We ran ωB97M(2)//PBE0-D3(BJ) on the gas-phase reaction Sc(SiH3)Cl2 → ScCl2 + SiH3 (remark: not checked against measurements) and found that its enthalpy of bond dissociation at 298 K is 225.5 kJ mol⁻¹. When an O vacancy whose neighbors include 2 N in place of 2 O, near the interface of a-HfO2 on a-In2O3 (within non-crystalline HfO2, 2.0 Å from interface no. 1) is calculated with HISS (remark: one site in one model; shallow levels aren't counted; a nearby site is lower; a lower state of another sort isn't counted; includes a wider rearrangement of the stack), the lowest-formation-energy charge state with the Fermi level at the valence band edge of amorphous In2O3 is 4 e and the equilibrium charge state at EF = EC in a-In2O3 is 0.00 e. When an O atom (neighbours Zn at 1.94 Å (which has 4 O), Zn at 1.96 Å (5 O), In at 2.30 Å (5 O); 2.32 Å from the defect) at interstitial H (charge 0; as H on metal; nearest metals Zn at 1.8 Å, Zn at 1.9 Å, Ga at 2.5 Å, Zn at 2.8 Å and Ga at 3.2 Å) in amorphous InGaZnO4 cooled from the melt at 3 K/ps is calculated with DFT (r2SCAN) (remark: a learned potential made the glass; the structure isn't a minimum in HSE06; this form is never the stable one in HSE06), the isotropic hyperfine interaction constant of the ¹⁷O nucleus is -44.0 MHz, the smallest-magnitude principal value of the ¹⁷O hyperfine tensor is -12.0 MHz, the intermediate-magnitude principal value of the ¹⁷O hyperfine tensor is -13.0 MHz and the ¹⁷O hyperfine coupling Azz (largest-magnitude principal value) is -106 MHz. When Ru_Si-V_Si pair in Ru2Si (Pnma, #62) is calculated with PBEsol + transition-state theory with r2SCAN vibrations (remark: the same calculation in r2SCAN missed its lab check on diffusion in compounds; its lowest form is Ru vacancy plus 2 × Ru on Si's site; a lower path may exist), the base-10 logarithm of the b-axis defect diffusivity in cm²/s at 300 °C is -33.4. When the reaction Ru(CH3)Cp(CO)2(g) + 3 HCHO(g) → Ru(s) + 3 C2H2(g) + 5 CO(g) + 4 H2(g) is calculated with ωB97M(2) with measured sublimation enthalpies (remark: the same calculation in ωB97M-V missed its lab check), the reaction enthalpy at 298 K is 7.46 eV. When the reaction SiH2ClI(g) → SiH2Cl(g) + I(g) is calculated with PBE0-D3(BJ)//ωB97X-D3(BJ) (remark: not checked against measurements), the bond dissociation energy (BDE) at 0 K is 3.14 eV. When the OH⁻ pathway for Si–N cleavage of the SiO_xN_y model cluster Si(OSiH3)3-NHSiH3 in water (3 additional explicit water molecules, 1 M etchant, associative mechanism) is calculated with r2SCAN-D4/SMD//B3LYP-D4 (remark: this method missed its lab check; ωB97M-V's Si-N barriers are far below those from measured etch rates), the overall free-energy barrier ΔG‡ (25 °C, largest climb from the reactants or any earlier minimum) is 38.0 kJ mol⁻¹ and the log10 k (Eyring, per bond, k in s⁻¹, 25 °C, 1 M etchant) is 6.1. We ran hybrid DFT (HSE06) on interstitial Fe in C (Fd-3m) (charge +1, 1 unpaired electron) (remark: from a small supercell, whose images affect the defect strongly) and found that its d(Fe–C) to the closest C atom is 1.72 angstrom, its Fe–C stretching force constant for the nearest C atom is 28.6 eV/Å², its distance from Fe to each of its 2nd to 3rd closest C neighbors is 1.73 angstrom, its radial force constant kr between Fe and each of the 2nd to 3rd closest neighbouring C atoms is 25.3 eV/Å², its interatomic distance r(Fe–C) to the 4th closest C atom is 1.82 angstrom and its bond-stretching force constant k between Fe and its 4th closest C atom is 19.7 eV/Å². When a bilayer of MoSSe (Se-Mo-S from the bottom) on MoSSe (S-Mo-Se from the bottom) sliding from AbA BcB to AbA CaC stacking (sites lettered from the bottom, anions in capitals) is calculated with rev-vdW-DF2 (remark: not checked against measurements; sensitive to the choice of valence shells), the binding energy per area between adjacent layers is 22.25 meV/Å^2, the energy barrier to lateral sliding of the layers is 15.15 meV per unit cell, the sliding energy barrier per unit area is 1.679 meV/Å^2 and the critical shear stress for interlayer sliding is 456 MPa. When a surface Co atom (bonded to 9 Co, and to C of the adsorbate; level with the adsorbate-free surface's top heavy atom; one of 6 alike) beside reacted GaMe3 (split into CH3Ga (on Co) and 2 × CH3 (on Co)) on bare Co(0001) (coverage 1.19 per nm²) is calculated with RPBE ΔSCF on r2SCAN+rVV10 geometries (remark: its lab check passed, but had no case like this; other products may be lower; about the mean of a spin-split line), the Co 2p3/2 chemical shift referenced to the substrate's own Co 2p3/2 line is -0.14 eV. When gaseous PMe (name: methylphosphorus) is calculated with ωB97X-D3(BJ), the d(P–C) is 1.834 angstrom. When Al solute in W (Im-3m, #229) is calculated with PBEsol on r2SCAN geometries (remark: the same calculation in r2SCAN missed its lab check on differences between solutes), the equilibrium vacancy-mechanism diffusion activation energy Q, measured from its lowest-energy site is 5.19 eV. When the reaction Hf(SiCl3)Cl3(g) → Hf(SiCl3)Cl2(g) + Cl(g) is calculated with r2SCAN-D4//ωB97X-D3(BJ) (remark: not checked against measurements), the bond dissociation energy (BDE) at 0 K is 5.47 eV. When a short-circuited Al(111)/wurtzite Al0.67Sc0.33N(0001)/Al(111) capacitor (16 cation planes thick, ordered alloy with zigzag chains of the rarer cation, fcc Al strained to fit the film, abrupt single-domain model, at the interface that the polarization points toward) is calculated with r2SCAN+rVV10 (remark: not checked against measurements; an electrode reconstructed), the area density of Al···Al contacts spanning the film–electrode interface is 3.6 per nm², the minimum Al–Al contact distance across the film/electrode interface is 2.73 angstrom, the ⟨d⟩ of Al(film)–Al(electrode) contacts is 2.73 angstrom, the area-normalised count of contacts from film scandium to electrode aluminum is 10.9 per nm², the shortest Sc(film)–Al(electrode) distance is 3.05 angstrom and the average Sc–Al contact length (Sc in the film, Al in the electrode) is 3.13 angstrom. We ran RPBE//rev-vdW-DF2 on Mo(NH)F3 adsorbed on Mo/N-terminated β-Mo2N(001) (remark: the same calculation in rev-vdW-DF2 missed its lab check) and found that its ΔE_form (ref. Mo(s), HF(g), NH3(g), H2(g)) is -3.25 eV. When the N(CH3)2-covered Si-terminated HfSi(210) surface (cell axes b < c < a) (surface cell area 1.07 nm²) is calculated with optB88-vdW//rev-vdW-DF2 (remark: not checked against measurements; the surface itself rearranges; a forced packing, past saturation), the Ē_f per adsorbate (θ = 7.5 nm⁻², zero of energy: CH4(g), NH3(g), H2(g)) is 2.38 eV.